Calculated properties

monoclinic Nb₃Ta₃CN₅ (space group Cm), +1.6% biaxial strain in the (001) plane, other dimensions held / MACE-MPA-0 (machine-learned potential) / total energy per atom referenced to zero strain: 12.87 meV atom⁻¹ / direction-averaged in-plane stress σ_ip (positive for tension): 11.39 GPa